Calculations on monoclinic NbMoSi3C5 (space group Cm) with vdW-DF-cx (remark: doubtful: it includes the strain energy of another functional's geometry) yield a formation energy per atom of 0.2 eV atom⁻¹.